| Compound | Symmetry | Case | Functional | Remark | Result |
|---|---|---|---|---|---|
| Ba4Zr3O10 | I4/mmm | self-trapped electron | r²SCAN | no self-trapped carrier was found | polaron binding energy 0.00 eV |
| rutile-type IrO2 | - | isolated S solute atom | r²SCAN | it replaces O; with a chemical potential of -1.42 eV for the replaced atom | impurity solution energy relative to its pure element 0.95 eV |
| HfNbC2 (10-11) | R-3m | terminated by a half layer of Nb, with C beneath | r²SCAN | - | work function 2.71 eV |
| GeSiO4 | P3121 | germanium-site vanadium | HSE06 | - | (+1/0) defect level above the top of the valence band 2.93 eV; (+1/0) defect level below the bottom of the conduction band 3.58 eV; (0/-1) defect level above the top of the valence band 4.70 eV; (0/-1) defect level below the bottom of the conduction band 1.80 eV |